Calculated properties

* reaction of MoOCl4 with H2O2 to form MoO(OOH)Cl3 and HCl in the gas phase: ωB97M-V//ωB97X-D3(BJ) (remark: this method missed its lab check on transition metals' reaction enthalpies) reaction enthalpy at 298 K -19.7 kJ/mol, Gibbs energy of reaction at 100 °C and 1 bar -11.5 kJ/mol, Gibbs energy of reaction at 200 °C and 1 bar -9.6 kJ/mol, Gibbs energy of reaction at 300 °C and 1 bar -7.7 kJ/mol, Gibbs energy of reaction at 400 °C and 1 bar -6.0 kJ/mol
* gas-phase reaction RhHF2 → RhF + HF: PBE0-D3(BJ) (remark: not checked against measurements; spin-orbit coupling is treated only roughly) reaction enthalpy at 298 K 80.6 kJ/mol, reaction entropy at 298 K and 1 bar 122 J/(mol K)
* gas-phase reaction SnH3(SH) → SnH2 + H2S: r²SCAN-D4//PBE0-D3(BJ) (remark: not checked against measurements) reaction enthalpy at 298 K 140.1 kJ/mol
* SiH2I2 + Al(CH3)3 → SiH2ICH3 + Al(CH3)2I (gas-phase ligand exchange): r²SCAN-D4//ωB97X-D3(BJ) (remark: not checked against measurements) reaction enthalpy at 298 K -90.6 kJ/mol